Computed values

- a-SiO₂ with a surface OH coverage of 4.1 per nm², reaction Mo(cht)(CO)3 → Mo(cht)(CO)2* + CO (Mo(cht)(CO)3 = tricarbonyl(cycloheptatriene)molybdenum) at a full inhibitor layer of trimethoxy(propyl)silane (bound by Si(nPr)(OMe)3 + H* → SiC5H13O2* + CH4O; 2.8 per nm²), less one molecule per cell,, 1.45 nm² cell: HSE06-D3(BJ)//r2SCAN+rVV10 (remark: not checked against measurements; from a constrained structure, not a true saddle; one patch of a glass that a learned potential made; the slab has a lower form) energy of the transition state with respect to the separated reactants 0.58 eV, activation energy from the adsorbed state 1.58 eV, ETS(inhibited) − ETS(uninhibited), each at its best site 0.01 eV